compound; symmetry; case; functional; remark; isotropic ²⁹Si hyperfine coupling a [MHz]; axial ²⁹Si hyperfine coupling b (A∥ = a + 2b) [MHz]
4H-carborundum; -; pair made of an O interstitial and a N interstitial, 4H polytype, charge 0, spin 1/2, about Cs symmetry, nucleus: Si with 4 C at 1.84 to 1.89 Å, 2.67 Å from the atom with the most spin, mean of 2 alike; PBEsol on HSE06 geometries; "this charge is never the stable one; the isotropic part lacks core polarization"; -87.6; -14.2
zinc-blende SiGe; -; substitutional Cu on the Si site, an ordered alloy, charge 0, spin 1/2, about Cs symmetry, nucleus: Si with 4 Ge at 2.40 to 2.41 Å, 2.4 Å from the atom with the most spin; PBEsol on HSE06 geometries; "not the lowest state that a search found; not HSE06's ground state; probably depends on the cell's size; a mean over unlike nuclei or directions; sensitive to the k-mesh; the isotropic part lacks core polarization"; -8.63; -3.18
diamond cubic Si; Fd-3m; Ag on Si's site, charge -2, spin 1/2, about C1 symmetry, nucleus: Si with 4 Si at 2.36 to 2.37 Å, 5.84 Å from the atom with the most spin; HSE06; "rough, as it's sensitive to the k-mesh; the isotropic part lacks core polarization"; -24.2; -3.68
β-trisilicon tetranitride; -; pair made of an O interstitial and substitutional Al on the Si site, charge 0, spin 1/2, about C1 symmetry, nucleus: Si with 4 N at 1.70 to 1.78 Å, 2.43 Å from the atom with the most spin; DD-PBE0 on HSE06 geometries; the isotropic part lacks core polarization; 2.69; -0.61
quartz (silicon dioxide); P3_221, trigonal; Li interstitial, charge 0, spin 1/2, about C1 symmetry, nucleus: Si with 4 O at 1.65 to 1.76 Å, with the most spin; HSE06; "this charge is never the stable one; its structure isn't quite that of the measured centre; the isotropic part lacks core polarization"; -1031; -39.5
disilicon dinitride oxide; Cmc2_1, orthorhombic; pair made of a N vacancy and substitutional C on the N site, charge +3, spin 1/2, about C1 symmetry, nucleus: Si with 1 O at 1.62 Å, 2 N at 1.70 to 1.73 Å and 1 C at 1.85 Å, 1.85 Å from the atom with the most spin; HSE06; the isotropic part lacks core polarization; 29.1; -0.49